DFT-PBEsol predicts that a (110) slab of Mn4FePtNi4 (≈9-Å-thick layer with the outermost Mn substituted by Pd, indices in the ordered crystal's lattice basis) has a workfunction of 4.64 eV. r2SCAN+rVV10 gives the (110) surface of ordered Hf0.5Zr1.5Pd (P4mm, #99) (t_film = 9.3 Å) a workfunction of 3.85 eV. r2SCAN-L predicts that the (101) surface of BiTeS2O (P4/nmm, #129) (t_film = 11.3 Å) has a workfunction of 4.70 eV. r2SCAN+SOC gives the (11-20) surface of Hf4AuSnN2 (P-6m2, #187) (t_film = 4.8 Å) a workfunction of 3.58 eV. vdW-DF-cx gives the (100) surface of PdAu2Sn6 (C2/m, #12) (t_film = 15.1 Å) a workfunction of 4.18 eV. DFT-HSE06 predicts that the (110) surface of CaSc4Ni5 (P4/mmm, #123) (t_film = 4.5 Å) has a workfunction of 2.95 eV. r2SCAN+SOC gives the (110) surface of LaRhGe (I41md) (7.6 Å film) a workfunction of 3.47 eV. rMS-RPBEl gives the (110) surface of Mn2FeSn (F-43m, #216) (t_film = 8.4 Å) a workfunction of 4.14 eV. DFT-HSE06 predicts that a neutral Rh vacancy in a sheet of RhTeBr (36-atom cell) (remark: doubtful) has a workfunction of 5.85 eV. DFT-PBEsol gives the (100) surface of YPt2Cu2 (I4/mmm) (5.6 Å film) a workfunction of 3.94 eV. DFT (LDA) gives the (110) surface of full-Heusler TiCo2Ge (t_film = 8.2 Å) (remark: doubtful) a workfunction of 4.25 eV. r2SCAN+D3(BJ) predicts that a freestanding sheet of ScIn2Se4 (R-3m, #166) (number of layers: 2) has a workfunction of 3.89 eV. vdW-DF2 predicts that a freestanding sheet of ordered Zr0.75Ti0.25Te2 has a workfunction of 5.16 eV. HSEsol predicts that the (010) surface of iridium monoboride (IrB) (Pnma, #62) (t_film = 3.8 Å) (remark: doubtful) has a workfunction of 5.29 eV. DFT (LDA) predicts that the (100) surface of NiAg2Cu4 (I4mm, #107) (t_film = 6.9 Å) (remark: doubtful: the cells may differ in a second way, such as a distortion that only some of them made, so their differences needn't come from the stated change) has a workfunction of 4.65 eV. HSE12 gives the (10-11) surface of Co2Al3 (R-3m, #166) (t_film = 9.4 Å) a workfunction of 4.22 eV. DFT-r2SCAN gives the (010) surface of Nb5Mo (Cmmm, #65) (t_film = 6.8 Å) a workfunction of 4.61 eV. HSE06+D3(BJ) gives a freestanding sheet of NbWSSe3 (Pmn2_1, #31) (1-layer slab) (remark: doubtful) a workfunction of 5.68 eV. rev-vdW-DF2 gives the (110) surface of MgSc2Hf (P4/mmm) (11.3 Å film) a workfunction of 3.64 eV. AM05 gives the (110) surface of YRhSb (F-43m) (11.4 Å film) a workfunction of 3.18 eV. DFT-PBEsol predicts that the (10-11) surface of Ni3Sn4 (R-3m, #166) (t_film = 10.5 Å) has a workfunction of 4.43 eV. DFT-r2SCAN predicts that the (100) surface of ordered InAs0.5Sb0.5 (P4/nmm, #129) (t_film = 8.5 Å) has a workfunction of 4.54 eV. r2SCAN+rVV10 gives the (11-20) surface of PdNi3GeSi (P3m1) (7.9 Å film) a workfunction of 5.03 eV. DFT-r2SCAN predicts that the (10-10) surface of Sc3Ga4Ge2 (P-62m, #189) (t_film = 17.8 Å) has a workfunction of 3.57 eV.